Simulation summary

We ran HSE06 on monoclinic ordered Mo$_{0.5}$W$_{0.5}$Pt$_{2}$ [C2/m, no. 12] (remark: doubtful: it includes the strain energy of another functional's geometry) and found that its formation energy is -0.41 eV per atom.
We ran optB88-vdW on In4SSeTe4 [Cm] and found that its density of states within about 0.2 eV of the Fermi level is 0.221 states/eV per atom.
We ran rev-vdW-DF2 on orthorhombic barium calcium mercury arsenide BaCaHgAs$_{2}$ [Cmc2$_{1}$, no. 36] (remark: doubtful: it includes the strain energy of another functional's geometry) and found that its formation energy is -0.96 eV per atom.
When trigonal sodium gallium tungsten oxide NaGaW$_{2}$O$_{8}$ [P$\bar{3}$m1, no. 164] is calculated with PET-OMAD-S (machine-learned potential), the shear modulus (Hill average) is 24.98 GPa, the Young's modulus (Hill average) is 64.51 GPa, the elastic constant C11 is 130.1 GPa, the elastic constant C12 is 64.63 GPa, the elastic constant C13 is 24.94 GPa and the elastic constant C33 is 49.53 GPa.
We ran HSE06+D3 on orthorhombic gallium aluminum sulfide GaAlS$_{3}$ [Cmc2$_{1}$, no. 36] (-1.5% biaxial strain parallel to (010)) and found that its calculated band gap is 3.70 eV.
When cubic MgZrCoIn intermetallic [F$\bar{4}$3m, no. 216] is calculated with r²SCAN, the elastic constant C44 is 69.37 GPa, the Poisson's ratio (Hill average) is 0.301, the longitudinal speed of sound in a polycrystal is 5.069 km/s, the transverse speed of sound in a polycrystal is 2.702 km/s and the elastic Debye temperature is 349.9 K.
When trigonal vanadium titanium molybdenum sulfide VTiMoS$_{6}$ [P3m1, no. 156] is calculated with r2SCAN+rVV10, the formation energy is -1.20 eV per atom.
When Nb2TaSiGe5 [C2] is calculated with PBEsol+DMFT, the largest lasting moment of a d shell in the paramagnet is 0.086 μB, the largest instantaneous moment of a d shell is 1.724 μB and the mass enhancement of the quasiparticles is 1.050.
When trigonal ZnSiSe [P3m1, no. 156] (lattice parameters set to ZnGeSe values) is calculated with HSE06, the density of states within about 0.2 eV of the Fermi level is 0.310 states/eV per atom and the mean Fermi velocity is 7.957 10⁵ m/s.
We ran HSE06 on Be2BO3H [R-3c] (-3% biaxial strain in the (0001) plane) and found that its mean electron effective mass is 1.22 electron masses.
We ran LDA on tetragonal rubidium cobalt fluoride Rb$_{2}$CoF$_{4}$ [I4/mmm, no. 139] (nonmagnetic calculation) and found that its density of states within about 0.4 eV of the Fermi level is 0.790 states/eV per atom.
When monoclinic C$_{12}$H$_{12}$S$_{4}$ [P2$_{1}$/c, no. 14] (at 8 GPa) is calculated with TASK, the hole mass (harmonic mean over directions) is 0.529 m_e.